compound; theory; remark; result; lab value
interface between Ir and Ge(111); r²SCAN with HSE06 band edges; -; "E_c − E_F at the interface 0.656 eV; E_F − E_v at the interface -0.00347 eV"; Ir on Ge: Schottky barrier for electrons 0.42 eV (300 K, n-type)
Fm-3m HfN(100) on R-3m AgInO2(01-12); r²SCAN+rVV10 with HSE06 band edges; this method failed a lab check: a barrier's change between two metals on one substrate; "E_c − E_F at the interface -0.349 eV; E_F − E_v at the interface 1.97 eV"; -
monolayer SnS2 on Bi(01-12); r²SCAN+rVV10 with HSE06 band edges; this method failed a lab check: a barrier's change between two contacts, against spectra; "E_c − E_F at the interface 0.229 eV; E_F − E_v at the interface 2.23 eV"; -
I4/mmm TiAl3(112) on Pbcm TlF(100); r²SCAN+rVV10 with HSE06 band edges; this method failed a lab check: a barrier's change between two metals on one substrate; "E_c − E_F at the interface 0.782 eV; E_F − E_v at the interface 2.71 eV"; -
body-centered cubic Nb(100) on a cubic GeTe(100) substrate; r²SCAN+rVV10 with HSE06 band edges; this method failed a lab check: a barrier's change between two metals on one substrate; "E_c − E_F at the interface 0.430 eV; E_F − E_v at the interface -0.148 eV"; -
orthorhombic IrGe(101) on a cubic Ge(111) substrate; r²SCAN+rVV10 with HSE06 band edges; this method failed a lab check: a barrier's change between two metals on one substrate; "E_c − E_F at the interface 0.767 eV; E_F − E_v at the interface -0.0960 eV"; -
baddeleyite-type HfO2(−111) covered by Cu(111); r²SCAN+rVV10 with HSE06 band edges; -; E_c − E_F at the interface 2.09 eV; -
monoclinic MoTe2(001) on a cubic SrTiO3(110) substrate; r²SCAN+rVV10 with HSE06 band edges; this method failed a lab check: a barrier's change between two metals on one substrate; "E_c − E_F at the interface 0.783 eV; E_F − E_v at the interface 2.55 eV"; -
cubic MgAg(100) on a tetragonal NiSi3P4(100) substrate; r²SCAN+rVV10 with HSE06 band edges; this method failed a lab check: a barrier's change between two metals on one substrate; "E_c − E_F at the interface 0.573 eV; E_F − E_v at the interface 0.340 eV"; -
fcc Cu(111) on a tetragonal ZnCN2(110) substrate; r²SCAN+rVV10 with HSE06 band edges; this method failed a lab check: a barrier's change between two metals on one substrate; "E_c − E_F at the interface 2.89 eV; E_F − E_v at the interface 2.03 eV"; -
cubic TiN(100) on a hexagonal InN(11-20) substrate; r²SCAN+rVV10 with HSE06 band edges; this method failed a lab check: a barrier's change between two metals on one substrate; "E_c − E_F at the interface -0.809 eV; E_F − E_v at the interface 1.49 eV"; -
monolayer HfS2 on ZrSiSe; r²SCAN+rVV10 with HSE06 band edges; this method failed a lab check: a barrier's change between two contacts, against spectra; "E_c − E_F at the interface 0.281 eV; E_F − E_v at the interface 1.77 eV"; -
Sc2O3(110) covered by AgMg(110); r²SCAN+rVV10 with HSE06 band edges; -; E_c − E_F at the interface 1.77 eV; -
P63/mmc Zn(0001) on I41/amd ThSiO4(110), fit 2; r²SCAN+rVV10 with HSE06 band edges; this method failed a lab check: a barrier's change between two metals on one substrate; "E_c − E_F at the interface 2.07 eV; E_F − E_v at the interface 4.73 eV"; -
interface between Au and Cd2SeTe(110); r²SCAN with HSE06 band edges; "this method failed a lab check: a barrier's change between two contacts on one III–V crystal; this method failed a lab check: a barrier's change between two nitrides or other such compounds on Si or Ge"; "E_c − E_F at the interface 0.0968 eV; E_F − E_v at the interface 1.00 eV"; -
face-centered cubic Pt(100) on an orthorhombic GeSe(100) substrate; r²SCAN+rVV10 with HSE06 band edges; this method failed a lab check: a barrier's change between two metals on one substrate; "E_c − E_F at the interface 0.645 eV; E_F − E_v at the interface 0.687 eV"; -